First-principles data

| formula | space group | system | method | remark | result |
|---|---|---|---|---|---|
| W2SSe3 | C2/m | +1% biaxial strain in the (100) plane | GFN1-xTB (tight binding) | - | energy relative to the unstrained cell 2.363 meV/atom; mean in-plane stress, positive in tension 2.030 GPa |
| CdHgSTe | P3m1 | -0.5% uniaxial strain along [0001] | Stillinger-Weber (force field) | - | energy relative to the unstrained cell 0.153 meV/atom; uniaxial stress, positive in tension -0.329 GPa |
| MgZn5O6 | P3m1 | - | PBE | doubtful: the differences between the cells may be largely numerical noise or rounding | hole mass (harmonic mean over directions) 0.593 m_e |
| Pb2HfSnO6 | Pmm2 | +2.4% biaxial strain in the (001) plane | HSE06@PBE | - | computed smallest direct gap 3.552 eV |
| CdZnSeTe | R3m | +1% uniaxial strain along [1-100] | Stillinger-Weber (force field) | - | volume 28 Å³/atom |
| MgMn3S4 | P-3m1 | at 1.5 GPa | PBE | - | volume 17 Å³/atom |
| BaCa | Pm-3m | - | SevenNet-0 (machine-learned potential) | - | formation energy 0.0 eV/atom |
| TaMoS4 | P-6m2 | - | r²SCAN+rVV10 | - | formation energy -1.2 eV/atom |
| scandium aluminate (ScAlO3) | C2/m | - | PBE | - | electron effective mass 1.39 m_e |
| CsKCr4O9 | C2/m | - | PBE+U | - | lattice constant a 19.41 Å; lattice constant b 3.865 Å; lattice constant c 11.79 Å; β of the conventional cell 105.2 ° |
| Ti4S4Te3Se | - | two-dimensional (2D) nanosheet, +4.8% biaxial strain in its plane | LDA | - | work function 5.1 eV |
| Ta3Nb3C4 | P3m1 | - | r2SCAN | doubtful: the average over energy may be far from the value at the Fermi level itself, and can even change the other way | density of states within about 0.2 eV of the Fermi level 0.583 states/eV per atom |